First-principles data

SrPdBi2O6 (space group R3), Pt substituting for Pd, 1 in 4 by HISS => computed largest spacing between adjacent energy levels near the Fermi level 2.935 eV, computed HOMO-LUMO gap 2.935 eV
Hg₂Zn₅Te₇ (space group Cm), aluminum substituting for zinc (site 3 of 5), dopant: Al, 10% by r2SCAN+D3(BJ)-ATM => computed largest spacing between adjacent energy levels near the Fermi level 0.808 eV, computed HOMO-LUMO gap 0.000 eV
Sn₇ZnO₈ (space group Amm2), neutral vacant tin site (site 5 of 5), supercell size: 32 atoms by HSE06+D3(BJ) => computed largest spacing between adjacent energy levels near the Fermi level 1.198 eV, computed HOMO-LUMO gap 0.222 eV
CuZn2AlTe4 (space group I-42m) by B3LYP => computed largest spacing between adjacent energy levels near the Fermi level 2.238 eV, computed HOMO-LUMO gap 2.238 eV